Simulation summary

A Ga atom (bonded to 4 O; 3.69 Å from the defect) at an O vacancy holding two H (charge 0; as two H on metals; the missing O was bonded to 1 In, 1 Ga and 2 Zn; nearest metals Zn at 2.0 Å, Zn at 2.0 Å, Ga at 2.5 Å, In at 2.8 Å and Zn at 3.1 Å) in a-InGaZnO (In:Ga:Zn = 2:1:2) was studied in LAK on r2SCAN geometries (remark: such values missed their lab check; a learned potential made the glass; includes a lasting rearrangement of the glass), where its ⁷¹Ga QCC (C_Q) equals -22.2 MHz.

the vapor-phase conversion of TiF4 to Ti(N(CH3)2)F3 by protonolysis with HN(CH3)2 (byproduct HF) was studied in PW6B95-D3(BJ)//ωB97X-D3(BJ) (remark: the same calculation in ωB97M-V missed its lab check on transition metals' reaction enthalpies), where its H(products) − H(reactants) at 298 K equals 66.4 kJ/mol.

Within r2SCAN on HSE06 geometries, a C-for-N substitution (CN) in c-boron nitride (charge 0, spin 1/2, about C3v symmetry, nucleus: C with 4 B at 1.56 to 1.74 Å, part of the defect and with the most spin) is found to have a Voronoi spin population of the atom of 0.338 electrons.

the reaction SiH(SiH3)(OH)-SiH3 + HF2⁻ (Si-Si cleavage, aqueous, Si cluster model) (extra explicit waters: 3, etchant: 1 M, mechanism: associative) was studied in DLPNO-CCSD(T)/CBS//B3LYP-D4 plus ωB97M-V/SMD solvation (remark: this method missed its lab check), where its G(reactant complex) − G(separated reactants) at 25 °C equals 20.6 kJ/mol, its G(TS1) − ΣG(isolated reactants) at 25 °C (Si–F bond formation and 2 H transfers) equals 66.7 kJ/mol, its ΔG of the first intermediate (adduct) vs. separated reactants at 25 °C equals 42.7 kJ/mol, its free energy of the second transition state (Si–Si bond breaking) with respect to the isolated reactants at 25 °C equals 73.5 kJ/mol, its ΔG(IM2) relative to isolated reactants (bond cleaved, new group on central atom, T = 25 °C) equals 68.5 kJ/mol and its Gibbs free energy of TS3 (2 H transfers) relative to the separated reactants at 25 °C equals 74.2 kJ/mol.

An In atom (bonded to 6 O; 3.98 Å from the defect) at interstitial H (charge -1; as H on metal; nearest metals Zn at 1.8 Å, In at 2.0 Å, In at 2.1 Å, Zn at 3.2 Å and In at 3.3 Å) in amorphous In-Ga-Zn oxide (In:Ga:Zn = 10:1:1) was studied in LAK on r2SCAN geometries (remark: such values missed their lab check, which had only other elements; a learned potential made the glass; usually not the lowest form at this charge), where its indium-115 quadrupolar coupling C_Q equals 143 MHz.

Within harmonic transition-state theory on RPBE//rev-vdW-DF2, the reaction RuCp(CO)2* → RuCp(CO)* + CO* on Ru(10-11) is found to have a log10 of the forward rate coefficient in s⁻¹ at 200 °C of 12.3, a log10 of the forward rate coefficient in s⁻¹ at 300 °C of 12.5, a log10 of the forward rate coefficient in s⁻¹ at 400 °C of 12.7 and a lg(k_rev/s⁻¹) at 300 °C, site-normalised, unit coverages of 6.6.

Within PBE0-D3(BJ)//ωB97X-D3(BJ), the gas-phase abstraction WH2Cp2 + H → WHCp2 + H2 (remark: the same calculation in ωB97M-V missed its lab check on activation energies; strong spin-orbit coupling is left out) is found to have a ΔH‡(298 K) relative to separated reactants on the doublet surface of -50.0 kJ/mol.

Within ωB97M-V//ωB97X-D3(BJ), the gas-phase dissociation ZnCl(OtBu)⁺ → Zn(OtBu) + Cl⁺ (remark: not checked against measurements) is found to have a 0 K dissociation energy of 8.28 eV.